First-principles data

Task: estimate the RPBE//rev-vdW-DF2 result for the reaction Ru(CH3)Cp(CO)2(g) + 16 O3(g) → Ru(s) + 6 CO2(g) + 2 CO(g) + 16 O2(g) + 4 H2O(g) (remark: this method missed its lab check, putting depositions too far uphill).
Answer: electronic reaction energy -55.14 eV, reaction free energy with each gas at 1 bar (200 °C) -62.46 eV, reaction free energy with each gas at 1 bar (300 °C) -64.03 eV and reaction free energy with each gas at 1 bar (400 °C) -65.56 eV

Q: What does rev-vdW-DF2 give for the reaction Rh(CH2CHCHCH2)Cp(g) + 5/11 (CH3)3CNH2(g) → Rh(s) + 57/22 CH2CHCHCH2(g) + 5/11 HCN(g) (remark: this method missed its lab check, putting depositions too far uphill)?
A: The electronic reaction energy is 1.74 eV, the reaction free energy with each gas at 1 bar (200 °C) is 0.12 eV, the reaction free energy with each gas at 1 bar (300 °C) is -0.19 eV and the reaction free energy with each gas at 1 bar (400 °C) is -0.49 eV.

Task: estimate the RPBE//rev-vdW-DF2 result for the reaction MoO2F2(g) + (CH3)2NNH2(g) → Mo(s) + 2 HCN(g) + 2 H2O(g) + 2 HF(g) (remark: this method missed its lab check, putting depositions too far uphill).
Answer: electronic reaction energy 3.21 eV, reaction free energy with each gas at 1 bar (200 °C) 0.15 eV, reaction free energy with each gas at 1 bar (300 °C) -0.44 eV and reaction free energy with each gas at 1 bar (400 °C) -1.02 eV

Q: What does r2SCAN+rVV10//rev-vdW-DF2 give for the net ALD reaction MoBr4(g) + 4 SiH3N(CH3)2(g) → MoSi2(s) + 4 H2(g) + 2 SiBr2(g) + 4 HN(CH3)2(g) (remark: this method missed its lab check, putting depositions too far uphill)?
A: The electronic reaction energy is 0.53 eV, the reaction free energy with each gas at 1 bar (200 °C) is -2.23 eV, the reaction free energy with each gas at 1 bar (300 °C) is -2.80 eV and the reaction free energy with each gas at 1 bar (400 °C) is -3.38 eV.

Q: What does r2SCAN+rVV10//rev-vdW-DF2 give for the reaction Ir(Me-amd)(CO)2(g) → Ir(s) + CH3NC(CH3)NCH2(g) + 2 CO(g) + 1/2 H2(g) (Me-amd: N,N'-dimethylacetamidinate) (remark: this method missed its lab check, putting depositions too far uphill)?
A: The electronic reaction energy is 2.72 eV, the reaction free energy with each gas at 1 bar (200 °C) is 0.80 eV, the reaction free energy with each gas at 1 bar (300 °C) is 0.46 eV and the reaction free energy with each gas at 1 bar (400 °C) is 0.12 eV.